Calculated properties

According to r2SCAN+rVV10, an unsupported (011) nanosheet comprising 8 cationic layers of m-ZrO2 (P21/c) (3 O per face in a 38 Å² surface unit cell, each replaced with 2 F) (remark: not checked against measurements; the k-mesh can miss a band edge) has an ionisation energy (mean of both faces) of 9.76 eV, an electron affinity (mean of both faces) of 5.17 eV and a calculated band gap (counting any surface states) of 4.59 eV.

At the r2SCAN+rVV10 level, a freestanding HfO2 membrane with (101) faces and 10 cation layers, derived from the tetragonal P42/nmc polymorph (indices in the a, b, c = 3.6, 3.6, 5.2 Å setting, adsorbate-free) (remark: not checked against measurements; the k-mesh can miss a band edge) shows an ionisation energy (mean of both faces) of 7.15 eV, an electron affinity (mean of both faces) of 2.42 eV and a calculated band gap (counting any surface states) of 4.73 eV.